Calculated properties

With DD-PBE0 on HSE06 geometries, we obtain for Li on Ga's site in wurtzite GaN (space group P63mc) (charge -1, spin 1/2, about C3v symmetry, nucleus: Li with 3 N at 1.96 Å, part of the defect, 2.45 Å from the atom with the most spin) an isotropic ⁷Li hyperfine coupling a of -6.41 MHz, an axial ⁷Li hyperfine coupling b (A∥ = a + 2b) of 2.32 MHz, a quadrupole coupling eQVzz/h of ⁷Li of -0.39 MHz and a net spin on the atom (in its Voronoi cell) of 0.017 electrons. Calculations on the lithium interstitial in alpha-quartz SiO2 (charge 0, spin 1/2, about C1 symmetry, nucleus: Li with 4 O at 1.82 to 2.03 Å and 1 Si at 2.58 Å, part of the defect, 2.68 Å from the atom with the most spin) with r2SCAN on HSE06 geometries (remark: this charge is never the stable one; its structure isn't quite that of the measured centre) yield an isotropic ⁷Li hyperfine coupling a of 3.03 MHz, an axial ⁷Li hyperfine coupling b (A∥ = a + 2b) of 0.83 MHz, a quadrupole coupling eQVzz/h of ⁷Li of -0.12 MHz and a net spin on the atom (in its Voronoi cell) of 0.006 electrons. With r2SCAN on HSE06 geometries, we obtain for a lithium dopant on an indium site in bixbyite In2O3 (space group Ia-3, no. 206) (charge -1, spin 1/2, on the In site with 6 O at a mean 2.19 Å, about C1 symmetry, nucleus: Li with 3 O at 1.92 to 2.33 Å, part of the defect, 2.78 Å from the atom with the most spin) (remark: this charge is never the stable one) an isotropic ⁷Li hyperfine coupling a of -2.72 MHz, an axial ⁷Li hyperfine coupling b (A∥ = a + 2b) of 1.14 MHz, a quadrupole coupling eQVzz/h of ⁷Li of -0.16 MHz and a net spin on the atom (in its Voronoi cell) of -0.002 electrons. With PBEsol on HSE06 geometries, we obtain for a lithium dopant on a zinc site in monoclinic InGaZnO4 (space group P2/m, no. 10) (Ga and Zn ordered in rows, charge +1, spin 1, about C1 symmetry, nucleus: Li with 5 O at 1.90 to 2.30 Å, part of the defect, 1.97 Å from the atom with the most spin) an isotropic ⁷Li hyperfine coupling a of -1.96 MHz, an axial ⁷Li hyperfine coupling b (A∥ = a + 2b) of 0.76 MHz, a quadrupole coupling eQVzz/h of ⁷Li of -0.06 MHz and a net spin on the atom (in its Voronoi cell) of -0.005 electrons.